Compound  System  Functional  Remark  Trap energy ET − EV for the +3/+2 transition, with respect to the Al0.25Ga0.75N valence band [eV]
N on O's site near the interface of Al2O3 on Al0.25Ga0.75N(0001)  1.0 Å into the amorphous Al2O3 from interface 1, the Ga face, (0001), of Al0.25Ga0.75N against Al2O3, at a site bonded to 2 Al + 1 Ga  TASK  one site in one model; the glass itself may hold the carrier; a nearby site is lower; a lower state of another sort isn't counted; includes a wider rearrangement of the stack; not converged with the cell's size; the same calculation in HSE06 missed its lab check  0.34